a-Ta$_2$O$_5$ with a surface OH coverage of 4.7 per nm², reaction O-H* + HfCl4 → O-HfCl3* + HCl at a full inhibitor layer of acetic acid (bound by AcOH + OH* → C2H3O2* + H2O; 3.9 per nm²), less one molecule per cell,, 1.27 nm² cell, gas at 10 Pa by transition-state theory on ωB97M-V//r²SCAN+rVV10 (remark: not checked against measurements; one patch of a glass that a learned potential made; other bonds change too; the slab has a lower form; with estimated vibrations) => log10 of the net turnover frequency in s⁻¹ at 150 °C, neglecting competing reactions 4.1, log10 of the net turnover frequency in s⁻¹ at 250 °C, neglecting competing reactions 4.1, log10 of the net turnover frequency in s⁻¹ at 350 °C, neglecting competing reactions 4.1
isolated slab with 5 metal-atom layers built from bulk P21/c ZrO$_2$ in the (111) orientation, with 1 × (O added as a peroxide) on each face per 49 Å² cell by r²SCAN+rVV10 (remark: not checked against measurements) => mean cation–O bond length for 2-coordinate O at the surface 2.00 Å, average Bader charge of 2-fold coordinated surface O -1.23 e, mean cation–O bond length for 3-coordinate O at the surface 2.14 Å, average Bader charge of 3-fold coordinated surface O -1.32 e, mean cation–O bond length for 4-coordinate O at the surface 2.21 Å, average Bader charge of 4-fold coordinated surface O -1.35 e
CH$_3$NH$_2$* on Mo(110) by optB88-vdW//rev-vdW-DF2 (remark: the same calculation in rev-vdW-DF2 missed its lab check) => ΔE$_{ads}$ (negative for stable adsorption) -1.30 eV, E$_{form}$ (ref. CH$_4$(g), NH$_3$(g), H$_2$(g)) -0.27 eV
Ni$_3$Si (space group No. 221), carbon displaced off-center from the silicon lattice site by PBEsol + defect scattering theory (remark: not checked against measurements; may not be converged with the cell's size) => dρ_0/dc (c → 0) 19.8 μΩ cm per at.%